Q: What does r2SCAN meta-GGA give for Ag$_{2}$MgScF$_{7}$ in #44?
A: The density ρ is 4.59 g/cm3, the energy relative to competing phases is 8 meV atom⁻¹ and the cohesive energy of the solid is 4.62 eV/atom.

Q: What does HSE06 hybrid DFT give for Cu$_{2}$MnI$_{4}$ in #121?
A: The calculated E$_{g}$^dir is 3.28 eV.

Task: estimate the r2SCAN meta-GGA result for YZrGa in #139.
Answer: E$_{form}$ -0.5 eV/atom

Q: What does r2SCAN+U give for CaMn$_{2}$SnO$_{6}$ in #146?
A: The V/N is 12 Å3/atom.